Calculated properties

Formula	Case	Functional	Remark	Binding energy E_b of the chlorine 2p3/2 level with respect to the vacuum level of the surface without adsorbates (calibrated to one measured line) [eV]
bare (100)-oriented silicon surface with asymmetric dimers in a primitive (2×2) pattern	Cl atom (bonded to Ta, and to Si of the surface; one of 2 alike) of intact adsorbed TaCl5, surface concentration Γ = 0.85 nm⁻²	PBEsol ΔSCF on r2SCAN+rVV10 geometries	its lab check passed, but had no case like this; partly dissociated, with a bond stretched by over 18%; at best metastable, as a reacted form is lower	204.36